Simulation summary

Q: What does r2SCAN meta-GGA give for CsK8Br in P3m1, trigonal (remark: relaxed again to a volume 8% larger than its try's)?
A: The electron-phonon resistivity at 300 K is 7.2 μΩ-cm.

Q: What does HSE06 hybrid DFT give for LiVS2 in P31m, trigonal?
A: The calculated VBM–CBM gap is 1.07 eV.

Q: What does r2SCAN+U give for Na2AgCu3O6 in C2/m, monoclinic?
A: The formation energy is -0.91 eV atom⁻¹.

Task: estimate the r2SCAN meta-GGA result for ScGe3Te6 in P312, trigonal.
Answer: elastic shear modulus 12 GPa and Young's modulus 29 GPa